Computed values

When the (100) surface of Sc5Ge4 in Pnma is calculated with r2SCAN meta-GGA, the work function Φ is 3.69 eV.

When the (11-22) surface of uranium cobalt boride UCo4B in P6/mmm is calculated with r2SCAN meta-GGA, the work function Φ is 4.07 eV.